compound & system & theory & remark & impurity-induced excess boundary resistance (resistance × area) [fΩ m²] & specific resistance [fΩ m²] & average probability of electron reflection [%] & conductance per area from the Landauer formula [×10¹⁵ S/m²] \\
\hline
carbon interstitial in an asymmetric Σ27 CSL boundary of fcc copper, misorientation angle 35.4°, boundary planes (1 $\bar{4}$ 1)/($\bar{1}$1 $\bar{4}$ 5) & site ranked 3 of 65 by stability with a machine-learned interatomic potential (1 = most stable), 1.23 solute atoms/nm² & PBEsol + Landauer transport & the same calculation in r2SCAN missed its lab check on pure metals' clean boundaries & 0.101 & 0.268 & 23.3 & 0.8690 \\
Σ19 (116)[1$\bar{1}$0] symmetric tilt bicrystal of bcc Mo with S at the grain boundary & interstitial solute, areal density 1.63 nm⁻² & PBEsol + Landauer transport & the same calculation in r2SCAN missed its lab check on pure metals' clean boundaries; may not be converged & 0.061 & 0.881 & 52.8 & 0.5997 \\
interstitial F at the Σ7 (321)[-111] symmetric tilt grain boundary in CsCl-type RuAl & boundary loaded with 3.0 solute atoms per nm² & PBEsol + Landauer transport & the same calculation in r2SCAN missed its lab check on pure metals' clean boundaries; may not be converged & 0.12 & 1.19 & 62.0 & 0.5203 \\
W in the core of a Σ7 (0001) twist GB in hexagonal close-packed Ru & taking the place of ruthenium atoms, 0.75 solute atoms per square nanometre & LAK + Landauer transport & the same calculation in r2SCAN missed its lab check on pure metals' clean boundaries; may not be converged & 0.015 & 0.648 & 52.3 & 0.8072 \\